{"compound": "Al4ZrBaGe4", "space_group": "#10", "method": "DFT-PBE", "ΔHf [eV/atom]": -0.24}
{"compound": "SbI3ClF7", "space_group": "#1", "method": "PBE0", "calculated electronic band gap [eV]": 3.56}
{"compound": "Ga2SeS", "space_group": "#187", "system": "neutral Ga vacancy defect (next to 1 Ga and 3 Se), 32-atom cell", "method": "MS2", "calculated largest eigenvalue gap in the neighborhood of the Fermi level [eV]": 1.062, "calculated energy gap between occupied and unoccupied states [eV]": 0.000}
{"compound": "AlGa4Sb5", "space_group": "#160", "method": "PET-OMat-S+D3(BJ) (machine-learned potential)", "VRH shear modulus G [GPa]": 29.65, "Young's modulus (Voigt–Reuss–Hill average) [GPa]": 74.11, "stiffness matrix element C11 [GPa]": 94.42, "stiffness matrix element C12 [GPa]": 29.67, "stiffness matrix element C13 [GPa]": 23.71, "stiffness matrix element C33 [GPa]": 101.0}